First-principles data

compound, symmetry, system, theory, remark, result
TiAl2Si, "Cmcm, no. 63", -, LDA (VWN), -, average DOS within approximately ±0.2 eV of the Fermi level 0.321 states/eV per atom
KAgZn3O4, "Cm, no. 8", +1.6% (010) biaxial strain, GGA-PBEsol, without LO-TO splitting, ω_max(Γ) 563 cm-1
NbCo3Al2, "P4/mmm, no. 123", 20 GPa, HSE, -, lowest q = 0 optical phonon frequency ν_opt (minus sign if imaginary) 157.9 cm-1
Au2AlBSe4, "I-4, no. 82", -, GGA-PBEsol, -, volume per atom 21.1 Å³/atom
AuAsTe4, C2/m, -, r²SCAN, without LO-TO splitting, ω_max(Γ) 151 cm-1
Cd4S3Te, "P3m1, no. 156", -, PET-OMAD-S (machine-learned potential), -, Hill-averaged shear modulus GH 15.42 GPa; E_Hill 42.16 GPa; elastic constant C11 73.63 GPa; elastic constant C12 44.76 GPa; elastic constant C13 38.26 GPa; elastic constant C33 86.66 GPa
Si2CGe, "P-4m2, no. 115", -1% axial strain in the [100] direction, optB88-vdW, -, average DOS within approximately ±0.2 eV of the Fermi level 0.052 states/eV per atom
Pb2MnI6, "P-31m, no. 162", -, rVV10, -, lowest q = 0 optical phonon frequency ν_opt (minus sign if imaginary) 12.75 cm-1
K6AgAuO2, "P-6m2, no. 187", -, mTASK, doubtful, harmonic mean of the directional hole effective masses 6.251 m₀
Sc3Ni2Zn, "P4/mmm, no. 123", -, HSE, -, ΔEf -0.48 eV atom⁻¹
ZrTiNb2N4, Pmm2, -, r²SCAN, -, volume per atom 10.7 Å³/atom
B2CSe, I-42d, on the lattice of B2CS, r²SCAN, -, average distance from each atom to its closest neighbor 1.713 Å; average distance from the Se site to its 4 nearest neighbors 2.009 Å